{"formula": "In2As", "sg": "No. 164", "xc": "r2SCAN+rVV10", "density of states at the Fermi energy [per eV per atom]": 0.30}
{"formula": "Sr3BiP", "sg": "No. 14", "xc": "HSE06", "theoretical minimum vertical gap between the valence and conduction bands [eV]": 0.99, "theoretical band gap with SOC [eV]": 0.64, "theoretical direct gap Eg,dir with spin-orbit coupling included [eV]": 0.77}
{"formula": "ZrCrCo", "sg": "No. 38", "xc": "r2SCAN", "saturation magnetisation μ_0M_s [T]": 0.40, "spin polarization at EF [%]": -20}
{"formula": "Ag3Au3Sn2", "sg": "No. 12", "xc": "r2SCAN", "imaginary part of the interband dielectric function at 0.5 eV": 92, "imaginary part of the interband dielectric function at 0.75 eV": 56, "imaginary part of the interband dielectric function at 1 eV": 37, "imaginary part of the interband dielectric function at 1.25 eV": 33, "imaginary part of the interband dielectric function at 1.5 eV": 26, "imaginary part of the interband dielectric function at 2 eV": 19}
{"formula": "ScSbO4", "sg": "P21/c", "xc": "r2SCAN", "convex hull distance ΔE_hull [meV/atom]": 0.0, "cohesion energy [eV/atom]": 5.55, "density ρ [g/cc]": 5.40, "DFT+SOC formation energy [eV/atom]": -2.549}
{"formula": "Zr8C3ON4", "sg": "No. 166", "xc": "r2SCAN", "abs. cross section per particle volume (small sphere in water, 400–700 nm) [μm²/μm³]": 38, "abs. cross section per particle volume (small sphere in water, 700–1350 nm) [μm²/μm³]": 3.7}
{"formula": "TlCaGaO4", "sg": "Cmcm", "xc": "r2SCAN", "Tl 6s electron count per atom (filled states)": 0.8, "centre of gravity of the occupied Tl 6s states with respect to the top of the valence band [eV]": -5.00, "Tl 6p electron count per atom (filled states)": 0.7, "centre of gravity of the occupied Tl 6p states with respect to the top of the valence band [eV]": -2.41, "Ga 4s electron count per atom (filled states)": 0.5, "centre of gravity of the occupied Ga 4s states with respect to the top of the valence band [eV]": -4.75}
{"formula": "AgInF4", "sg": "C2/c", "xc": "r2SCAN shifted to the HSE06 gap", "principal refractive index at 589 nm (58° from a)": 1.60, "refractive index along the b axis at 589 nm": 1.60, "RI at 589 nm (19° from the c axis)": 1.61}